First-principles data

DFT (LDA) predicts that Cr3Si-type Nb3Si has an electronic density of states near the Fermi level (within about 0.4 eV) of 1.102 states/eV per atom.